Calculated properties

Task: estimate the DFT-r2SCAN result for substitutional indium on the gallium site complexed with substitutional cadmium on the gallium site in wurtzite GaN [P6_3mc, #186].
Answer: lowest obtained energy ΔE_min at 4.5 Å defect spacing and charge -1, measured from the closest-pair configuration -0.08 eV